We ran rev-vdW-DF2 on CH3CH2I(a) → CH2CH2I(a) + H(a) on the Mo(110) surface with a preadsorbed oxygen density of 10.7 atoms/nm² (surface cell area 1.12 nm²) (remark: this method missed its lab check on clean surfaces' barriers; the layer rearranges into a higher form than its reference, and a lower one may exist; the layer rearranges into a lower form than its reference; the layer has a lower arrangement that the search missed; the barrier may be too high, as the path starts above the reactants' lowest state; further bonds break past the saddle) and found that its reverse activation barrier from the separately adsorbed products is 0.82 eV. We ran optB88-vdW//rev-vdW-DF2 on the decomposition of surface-bound SiH3Cl to surface-bound SiH3 and Cl on Si-terminated PtSi(011) (b < a < c) bearing an Si precoverage of 15.8 per nm² (surface cell area 1.58 nm²) (remark: the same calculation in rev-vdW-DF2 missed its lab check on clean surfaces' barriers; the surface itself rearranges; the layer rearranges into a lower form than its reference; the search may have missed a lower arrangement of the layer) and found that its reverse activation barrier from the separately adsorbed products is 2.03 eV. When the dissociation of adsorbed SiHCl3 into adsorbed SiHCl2 and Cl on the Ni-covered, Si-terminated NiSi2(111) surface (15.6 Ni nm⁻²) (surface cell area 1.15 nm²) is calculated with r2SCAN+rVV10//rev-vdW-DF2 (remark: the same calculation in rev-vdW-DF2 missed its lab check on clean surfaces' barriers; a reactant or product has no intact minimum), the reverse activation barrier from the separately adsorbed products is 0.84 eV, the energy of the transition state relative to the gas-phase reactant is -1.53 eV and the energy of the transition state less that on the clean surface, both relative to the gas is -1.76 eV. When the reaction C2H2* → CHC* + H* on Ru/Si-terminated CsCl-type RuSi(110) precovered with 14.4 Si per nm² (0.97 nm² cell) is calculated with optB88-vdW//rev-vdW-DF2 (remark: the same calculation in rev-vdW-DF2 missed its lab check on clean surfaces' barriers; an adsorbed state may be short-lived; the surface itself rearranges; the barrier may be too high, as the path starts above the reactants' lowest state; the barrier may be too low, as DFT didn't follow the whole path), the reverse activation barrier from the separately adsorbed products is 1.29 eV. When the SiH2I2* → SiHI2* + H* step on Si-terminated Mo3Si(110) at a N(CH3)2 precoverage of 3.7 nm⁻² (surface cell area 1.35 nm²) is calculated with RPBE//rev-vdW-DF2 (remark: the layer rearranges into a higher form than its reference, and a lower one may exist; the search may have missed a lower arrangement of the layer), the reverse activation barrier from the separately adsorbed products is 0.37 eV and the energy of the transition state less that on the clean surface, both relative to the gas is 1.60 eV. When the formation of OOH* and H* from H2O2* on the Ir(111) slab with EtCp preadsorbed at a surface density of 1.9 nm⁻² (surface cell area 1.61 nm²) is calculated with RPBE//rev-vdW-DF2 (remark: an adsorbed state may be short-lived), the reverse activation barrier from the separately adsorbed products is 1.01 eV. When the reaction HCOOH* → HCO* + OH* on Ru(0001) precovered with 5.9 CO per nm² (1.02 nm² cell) is calculated with r2SCAN+rVV10//rev-vdW-DF2 (remark: the same calculation in rev-vdW-DF2 missed its lab check on clean surfaces' barriers; an adsorbed state may be short-lived), the reverse activation barrier from the separately adsorbed products is 0.90 eV.